crystal, system, method, remark, "IR intensity gain per cell, expressed as a single line of equal peak height [km/mol]"
uncovered (110) face of molybdenum, "gain peak (mostly the C-H stretch of CH3 bonded to three Mo) in the infrared difference spectrum (after less before, reacting groups only, field normal to the surface, 20 cm-1 line width) of the step InMe3 → InMe2* + Me*, cell area 1.1 nm²", r²SCAN+rVV10, not checked against measurements; the product may have lower forms, 1.0
uncovered (0001) face of ruthenium, "gain peak (mostly the rock of CH3 bonded to N; the lower in wavenumber of 2 such) in the infrared difference spectrum (after less before, reacting groups only, field normal to the surface, 20 cm-1 line width) of the step Ti(NMe2)4 → Ti(NMe2)3* + NMe2*, cell area 1.0 nm²", r²SCAN+rVV10, not checked against measurements; the product may have lower forms, 1.5